Computed values

* AgNiLa2 (P4/mmm, #123): BEEF-vdW electronic density of states near the Fermi level (within about 0.2 eV) 1.162 states/eV per atom, Fermi-surface average of v_F 3.389 10⁵ m/s
* HfZnN2 (P3m1, #156): LDA (remark: doubtful: it includes the strain energy of another functional's geometry) E_form -1.35 eV per atom